Computed values

Fe6V5Nb (Cmmm); r2SCAN; D(E_F): 0.80 per eV per atom